Calculated properties

Task: estimate the LAK on r²SCAN geometries result for a Ga atom (bonded to 5 O; 2.77 Å from the defect) at an O vacancy holding two H (charge 0; as two H on metals; the missing O was bonded to 2 Ga and 1 Zn; nearest metals Ga at 1.9 Å, Zn at 1.9 Å, Ga at 2.2 Å, Ga at 2.8 Å and In at 3.6 Å) in amorphous phase of In-Ga-Zn-O with 2:1:1 cation stoichiometry (remark: such values missed their lab check; a learned potential made the glass; includes a lasting rearrangement of the glass; the sign means little, as η is near 1).
Answer: nuclear quadrupole coupling constant C_Q of ⁷¹Ga 8.0 MHz

Task: estimate the HSE06 on r²SCAN geometries result for a Ga atom (bonded to 4 O at 1.80 to 1.89 Å) in amorphous In-Ga oxide (In:Ga = 1:1) (defect-free, quenched sample 3) (remark: such values missed their lab check; a learned potential made the glass).
Answer: nuclear quadrupole coupling constant C_Q of ⁷¹Ga -18.6 MHz

Task: estimate the HSE06 on r²SCAN geometries result for a Ga atom (bonded to 5 O; to 4 O without the defect; 2.42 Å from the defect) at an O vacancy holding one H (charge -1; as H on metal; the missing O was bonded to 2 In and 2 Ga; nearest metals Ga at 2.1 Å, In at 2.4 Å, Ga at 2.4 Å, In at 2.8 Å and In at 3.2 Å) in non-crystalline InGaZnO₄ formed by cooling at 270 kelvin per picosecond (remark: such values missed their lab check; a learned potential made the glass; it may ionize in a larger cell; metals trap two of the electrons, and in HSE06 such forms are almost never as stable as charge +1; includes a lasting rearrangement of the glass).
Answer: nuclear quadrupole coupling constant C_Q of ⁷¹Ga 21.6 MHz

Task: estimate the r²SCAN result for a Ga atom (bonded to 4 O at 1.83 to 1.87 Å) in amorphous Ga₂O₃ (a-Ga₂O₃) (undefected host, quenched structure no. 3) (remark: such values missed their lab check; a learned potential made the glass; the sign means little, as η is near 1).
Answer: nuclear quadrupole coupling constant C_Q of ⁷¹Ga -12.3 MHz and electric-field-gradient (EFG) asymmetry η 0.91

Q: What does r²SCAN give for a Ga atom (bonded to 5 O; 3.75 Å from the defect) at an O vacancy holding two H (charge 0; as two H on metals; the missing O was bonded to 1 In and 3 Zn; nearest metals Zn at 1.9 Å, Zn at 1.9 Å, In at 2.1 Å, Zn at 2.2 Å and In at 3.6 Å) in amorphous In-Ga-Zn oxide (In:Ga:Zn = 5:1:6) (remark: such values missed their lab check; a learned potential made the glass)?
A: The nuclear quadrupole coupling constant C_Q of ⁷¹Ga is -22.1 MHz and the electric-field-gradient (EFG) asymmetry η is 0.51.

Task: estimate the LAK on r²SCAN geometries result for a Ga atom (bonded to 4 O; 2.37 Å from the defect) at an O vacancy holding two H (charge +2; as one H on metal and a hydroxyl; the missing O was bonded to 2 In and 1 Ga; nearest metals Ga at 1.9 Å, In at 2.1 Å, In at 2.2 Å, Ga at 3.2 Å and Ga at 3.2 Å) in amorphous In-Ga-Zn oxide (In:Ga:Zn = 1:3:2) (remark: such values missed their lab check; a learned potential made the glass).
Answer: nuclear quadrupole coupling constant C_Q of ⁷¹Ga -19.4 MHz

Q: What does r²SCAN give for a Ga atom (bonded to 4 O; to 5 O without the defect; 3.51 Å from the defect) at an O vacancy holding one H (charge +1; as H on metal; the missing O was bonded to 1 Ga and 3 Zn; nearest metals Zn at 1.7 Å, Zn at 1.8 Å, Zn at 2.6 Å, Ga at 3.2 Å and Ga at 3.2 Å) in amorphous Ga-Zn oxide (Ga:Zn = 1:1) (remark: such values missed their lab check; a learned potential made the glass; includes a lasting rearrangement of the glass)?
A: The nuclear quadrupole coupling constant C_Q of ⁷¹Ga is -21.7 MHz and the electric-field-gradient (EFG) asymmetry η is 0.57.

Q: What does r²SCAN give for a Ga atom (bonded to 4 O; 3.02 Å from the defect) at interstitial H (charge -1; as H on metal; nearest metals Ga at 1.8 Å, In at 1.8 Å, In at 2.9 Å, Ga at 3.0 Å and Ga at 3.3 Å) in amorphous In-Ga oxide (In:Ga = 2:1) (remark: such values missed their lab check; a learned potential made the glass; usually not the lowest form at this charge)?
A: The nuclear quadrupole coupling constant C_Q of ⁷¹Ga is -10.6 MHz and the electric-field-gradient (EFG) asymmetry η is 0.71.